DFT results

crystal; space group; system; theory; remark; result
a single Bi adatom on Mo(211); -; -; r²SCAN+rVV10; the slab's magnetism may be an artefact; "shortest interatomic distance to Mo at the equilibrium adsorption site (lowest in energy) 2.88 angstrom; perpendicular height over the clean surface's highest atom, in the most favorable site 1.60 angstrom; net atomic charge from Bader analysis at the most stable site -0.43 e; Hirshfeld spin moment (absolute value) of the adsorbed atom at its global-minimum adsorption site 0.00 Bohr magnetons"
Si(111) with one Cl on each top Si atom; -; "etch step Cl(g) → Cl (on the site's own Si), with the surface's Si-Si and Si-Si (the named bond) parted, and Si-Cl formed (the first reaction of Cl• near the Si-Si back bond of (*Si)2SiCl2; once the site has reacted with 1 Cl2), simulation cell with a 1.15 nm² cross-section parallel to the surface"; transition-state theory on RPBE//r²SCAN+rVV10; "r2SCAN+rVV10 missed its lab check on barriers; an adsorbed atom starts beneath the surface; another bond may react more easily; includes the strain of a crowded layer; semilocal DFT tends to lower or remove radicals' barriers; without the halogen atom's spin-orbit coupling"; "log10 of the rate in s⁻¹ at which a free site reacts over the barrier with the gas at 1 Torr, 25 °C -1.7; log10 of the rate in s⁻¹ at which a free site reacts over the barrier with the gas at 1 Torr, 250 °C 0.8; log10 of the rate in s⁻¹ at which a free site reacts over the barrier with the gas at 1 Torr, 600 °C 2.2"
amorphous SiO2 with 4.1 OH per nm²; -; "band of the N-C stretch of CH2 bonded to C and N (mixed with the N-C stretch of CH3 bonded to N; 2 modes per cell) at the reacting site after the step O-H* + O-Hf(NEtMe)3* → (O)2Hf(NEtMe)2* + HNEtMe (earlier: Hf(NEtMe)4 binds at O-H and loses NEtMe as HNEtMe), 1.5 nm² cell"; rev-vdW-DF2; "such values missed their lab check in r2SCAN+rVV10; one small patch, and a learned potential made the glass; the product may have lower forms"; intensity-weighted average harmonic wavenumber 1140 1/cm
the reaction Ti(N(CH3)2)3(Cp)* → Ti(CH3NCH2)(N(CH3)2)2(Cp)* + H* on Si-terminated C54-TiSi2(111) precovered with 2.8 (Cp) per nm²; -; 1.82 nm² cell; RPBE//rev-vdW-DF2; the reactant is unbound in this method, so this means little; activation energy from the adsorbed reactant 1.70 eV
interstitial B in the Cu(110) subsurface; -; B in its lowest-energy position at 2.15–4.3 Å depth, 1.8 atoms nm⁻²; rev-vdW-DF2; -; "frequency ν of the softest of the three localized B modes with the host held fixed 575 1/cm; B vib. freq. (fixed host, 2nd highest of 3 modes) 605 1/cm; frequency ν of the stiffest of the three localized B modes with the host held fixed 619 1/cm"
atomic H adsorbed on Ru(0001) precovered with 12.6 Si per nm²; -; 1.59 nm² cell; r²SCAN+rVV10//rev-vdW-DF2; "the same calculation in rev-vdW-DF2 missed its lab check on clean surfaces; an adsorbed state may be short-lived; the layer has a lower arrangement that the search missed; the search may have missed a lower arrangement of the layer"; formation energy with H2(g) as the reference state -0.73 eV
bare β-Si3N4(0001); -; "C atom (in CH3; bonded to 3 H, and to Si of the surface) of reacted Pt(MeCp)Me3 (split into C9H15Pt (on N and Si) and H (on N)), coverage 0.67 per nm²"; PBEsol ΔSCF on r²SCAN+rVV10 geometries; "not checked against measurements; the surface is metastable, as it has a lower form; other products may be lower"; core-level C 1s binding-energy shift (relative to C bonded to 3 H and Pt in gaseous Pt(MeCp)Me3) 0.65 eV
monoclinic HfO2; -; W_{Hf}–Si_{Hf} center, spin-polarized, total moment 1 μB at charge state +1 and 2 μB at charge state 0, not the lowest-energy structure but a metastable one at charge state 0; HISS; "the host also self-traps holes; such values missed their lab check"; free-to-bound emission linewidth at 0 K (hole capture in charge state 0) 0.56 eV
interstitial O in amorphous Ga2O3; -; -; HSE06 (relaxed in HSE06); "a learned potential made the glass; not checked against measurements; it may sooner change its charge at most sites; a lower hop is often missed"; standard deviation over sites of the lowest single-hop barrier (charge 0, the O-O bond passes to another pair of O) 0.24 eV
the reaction CuI* → Cu* + I* on Al/Cu-terminated η2-CuAl(001) (axes b < c < a); -; -; harmonic transition-state theory on optB88-vdW//rev-vdW-DF2; "the same calculation in rev-vdW-DF2 missed its lab check on barriers; the saddle has no imaginary mode on a rigid slab"; "log10(k1/s⁻¹), forward step, T = 200 °C 8.4; log10(k1/s⁻¹), forward step, T = 300 °C 9.1; log10(k1/s⁻¹), forward step, T = 400 °C 9.5; log10(k_rev/s⁻¹) at 300 °C, per site at unit coverages 11.1; log10 of the reaction probability per gas-surface collision at 300 °C 0.0"
Pt; Fm-3m; Si on Pt's site at the 1/2⟨110⟩ 60° dislocation, Burgers vector 1/2⟨110⟩, line along ⟨110⟩, glide plane (111), one defect per 8.3 Å of line; RPBE on PBEsol geometries; the same calculation in r2SCAN missed its lab check in other metals; dislocation binding energy Eb (Eb > 0 means attraction) 0.94 eV
product complex of the gas-phase oxygen transfer Rh(MeCp) + N2O → RhO(MeCp) + N2; -; spin triplet; PBE0-D3(BJ)//ωB97X-D3(BJ); not checked against measurements; H − H(separated reactants) at 298 K -229.1 kJ/mol
Mg_Mo defect at a depth of 0.1 Å in Mo/Si-terminated tetragonal MoSi2(110); -; -; RPBE on rescaled rev-vdW-DF2 geometries; the same calculation in rev-vdW-DF2 missed its lab check on pure metals; "substitutional energy of Mg at the Mo site (μ_Mg and μ_Mo from the pure solids) 0.77 eV; energy of segregation from the corresponding site 4.6 Å deep to this site (negative if favorable) -2.41 eV"
a Ge vacancy near the interface of SiO2 on Si0.5Ge0.5(001) strained to Si; -; 2.1 Å into the Si0.5Ge0.5 from interface 1, at a site bonded to 2 Ge + 2 Si, Fermi level at the VBM of Si0.5Ge0.5, against Ge; DFT-r2SCAN; "one site in one model; the defect moves or rebonds away from this site; its rebonding leaves an atom further out short of a bond; not checked against measurements"; defect formation energy E_f for q = -2 2.10 eV
Ir(111), with a quarter layer of O in fcc hollows (2×2); -; "N atom (in C10H28N5Ta; bonded to 2 C and Ta; N-C 1.32 to 1.47 Å, N-Ta 2.23 Å) of reacted Ta(NMe2)5 (split into C10H28N5Ta (on Ir and O) and 2 × H (on Ir)), coverage 0.98 per nm²"; PBEsol ΔSCF on r²SCAN+rVV10 geometries; "not checked against measurements; other products may be lower"; core-level N 1s binding-energy shift (relative to N bonded to 2 C and Ta in gaseous Ta(NMe2)5, a mean over 5 such atoms, after adding the adsorbate-free surface's work function) 0.37 eV
the aqueous cleavage of the W-O bond of WO2(OH)-OWO2OH (a cluster model of WO3) by HF2⁻; -; 3 further explicit waters, etchant at 1 mol/L, a path on which the metal first binds the new group; ωB97M-V/SMD//B3LYP-D4; "this method missed its lab check; includes the metal's uptake of water; the metal may hold too few waters; forms with a further bridge, which can be much lower, were left out"; Eel(product complex) − Eel(separated reactants) -171.8 kJ/mol
4-atom Nb cluster on the clean buckled-dimer Ge(100)-p(2×2) surface; -; lowest-energy structure found, unreacted with the surface; r²SCAN+rVV10; "this method missed its lab check; an atom lies within the surface; rests on an intact structure that is metastable against reacting with the surface; the flat form isn't level"; E_frag (2 + 2 atoms, fragments adsorbed) 2.32 eV
4H-SiC; P63mc; Si on C's site next to Ti on Si's site, 4H polytype, charge +3, spin 1/2, on the quasi-cubic site of C and the quasi-cubic site of Si, about Cs symmetry, nucleus: Si with 4 C at 1.81 to 1.93 Å, 1 Ti at 2.29 Å and 3 Si at 2.41 to 2.45 Å, part of the defect, 2.29 Å from the atom with the most spin; DD-PBE0 on HSE06 geometries; the ground state is unsure; integrated spin magnetization in the atom's Voronoi volume 0.003 electrons
Hf–N bond cleavage in HfF3-NHHf(OH)3 (a cluster model of an oxidized hafnium nitride surface) by OH⁻ in aqueous solution; -; 3 extra explicit H2O, [etchant] = 1 M, hydrolysis pathway; PBE0-D3(BJ)/SMD//B3LYP-D4; "this method missed its lab check; includes the metal's uptake of water; the metal may hold too few waters; forms with a further bridge, which can be much lower, were left out"; "free energy of the pre-reaction complex with respect to the isolated reactants at 25 °C -224.8 kJ/mol; Gibbs free energy of activation for Hf–N bond cleavage at 25 °C relative to the separated reactants -144.9 kJ/mol; G(product complex) − G(separated reactants) at 25 °C -242.0 kJ/mol"
GaAl3P4; P-43m; interstitial Cu, an ordered alloy; DFT-HSE06; "a lower state may be missing; this method missed its lab check"; "maximum stable charge state, q_max 1 e; lowest thermodynamically stable charge state 0.00 e"
clean CoO(100) slab; -; reaction Co(CF3COO)* + CF3COOH(g) → Co(CF3COO)2* + H* (on O) at a top Co atom (originally bonded to 5 O), simulation cell with a 1.42 nm² cross-section parallel to the surface; r²SCAN+rVV10; "not checked against measurements; includes a rearrangement of the surface"; ΔE of ligand uptake -1.56 eV
ZnInGaO4; R3m, no. 160; Au_{i}; DFT-HSE06; "a further charge may be stable; a lower state may be missing; the guest may have taken a host atom's site; this method missed its lab check"; maximum stable charge state, q_max 3 e
anatase TiO2/SnO2 (001) superlattice; -; 2/1 cation-layer sequence, relaxed at zero stress, symmetry I41/amd, ideal anatase axes, a ≤ b, 0 K single domain, strain frozen; r²SCAN+rVV10 with PBEsol's Born charges and ε∞; this method missed its lab check; "out-of-plane dielectric constant between fields of ±1 MV/cm 16.4; induced polarization P_ind (1 MV/cm, E ⊥ layers) 1.36 μC/cm2; capacitive energy density with an electric field of 1 MV/cm across the layers 0.68 J/cm³"
amorphous In-Zn oxide (In:Zn = 5:1); -; "O atom (bonded to 3 In; 2.88 Å from the defect) at an O vacancy holding two H (charge 0; as two H on metals; the missing O was bonded to 3 In; nearest metals In at 1.8 Å, In at 2.3 Å, In at 2.4 Å, In at 3.1 Å and In at 3.3 Å)"; LAK on r²SCAN geometries; "such values missed their lab check; a learned potential made the glass"; ¹⁷O C_Q 5.15 MHz
aqueous cleavage of the Si-Si bond of SiH2-SiH2 in the ring SiH2(SiH2)4 (a cluster model of amorphous silicon) by HF; -; 3 more waters included explicitly, 1 mol dm⁻³ etchant, proceeds directly with no adduct; ωB97M-V/SMD//B3LYP-D4; this method missed its lab check; "electronic energy of the pre-reaction complex with respect to the separated reactants -27.5 kJ/mol; electronic energy of the transition state relative to the separated reactants (Si-F forms, Si-Si breaks and 4 H transfers) 53.9 kJ/mol; Eel(product complex) − Eel(separated reactants) -103.2 kJ/mol"
atomistic model 3 of SiO2 on the (001) surface of silicon; -; "Si atom (bonded to 3 Si at 2.30 to 2.42 Å; 2.5 Å from the defect's centre; 2.3 Å into the Si from the interface) at a Si vacancy with added 2 H (charge -1; spin moment 1 μB; 3.4 Å into the Si from the interface) in a stack"; PBEsol ΔSCF on HSE06 geometries; "atoms' shifts narrowly missed their lab check; one small model of the interface; the frozen core made Si's shifts 12% too large in test molecules"; "initial-state contribution to the Si 2p core-level shift relative to the mean line position inside the defect-free Si -0.71 eV; core-hole relaxation contribution to the Si 2p photoelectron binding-energy shift, with zero at the mean line inside the defect-free silicon -0.25 eV"
non-crystalline In-Ga oxide of metal composition In:Ga = 1:2; -; "O atom (bonded to 3 Ga; to 1 In and 2 Ga without the defect; 2.58 Å from the defect) at an O vacancy (charge +2; the missing O was bonded to 1 In and 2 Ga; nearest metals Ga at 2.1 Å, Ga at 2.4 Å, Ga at 2.8 Å, In at 3.2 Å and Ga at 3.4 Å)"; HSE06 on r²SCAN geometries; "such values missed their lab check; a learned potential made the glass; includes a lasting rearrangement of the glass"; ¹⁷O C_Q 6.49 MHz
GaAs; F-43m; O on As's site at the Ga core of the Frank partial of vacancy type, Burgers vector 1/3⟨111⟩, line along ⟨110⟩, fault plane (111), lowest core structure found, one defect per 16.0 Å of line; DFT-r2SCAN; not checked against measurements; charge transition level ε(+1/-1) in the bulk, relative to the VBM 0.72 eV
non-crystalline In-Zn oxide of metal composition In:Zn = 2:1; -; "Zn atom (bonded to 4 O; 3.09 Å from the defect) at an O vacancy (charge 0; the missing O was bonded to 3 In; nearest metals In at 1.9 Å, In at 2.0 Å, In at 2.5 Å, Zn at 3.0 Å and Zn at 3.1 Å)"; LAK on r²SCAN geometries; "such values missed their lab check; a learned potential made the glass"; ⁶⁷Zn quadrupolar coupling constant C_Q 27.0 MHz
TS of water-induced Ta–O bond cleavage in TaO(OH)2–OTaO(OH)2, a Ta2O5 cluster model, in aqueous solution; -; "6 further explicit waters, in pure water, hydrolysis; at this point: Ta-O breaks"; B3LYP-D4/C-PCM; -; "Ta–O distance to the leaving group 2.935 angstrom; unsigned wavenumber of the imaginary mode 71 1/cm"
MgO; -; Sc_{Mg}–Al_{Mg} center, charge +1, spin 1/2, about C2v symmetry, nucleus: Sc with 6 O at 2.13 to 2.20 Å, part of the defect and with the most spin; DFT-HSE06; -; "integrated spin magnetization in the atom's Voronoi volume 0.684 electrons; Ns↑ − Ns↓ in the atom's PAW sphere 0.011 electrons; p-orbital spin population in the atom's PAW sphere 0.007 electrons; atomic d spin population ρd (PAW sphere) 0.674 electrons"
a-Si:H supercell of composition H12Si108 (hydrogen atomic fraction 10%); -; reaction Si-Si + HCl → Si-Cl + H-Si of one molecule with one Si-Si bond, at one 2.41 Å bond picked as typical, with the attacked Si bonded to 4 Si, and the leaving Si to 4 Si at angles of 90°, 107° and 118° to the bond, in the product; r²SCAN+rVV10; a learned potential made the glass; "q_Bader(attacked Si) 0.31 e; Bader charge on the leaving Si atom 0.53 e; AIM charge on the chlorine atom from the reactant molecule -0.80 e; Bader charge of the transferred hydrogen -0.64 e"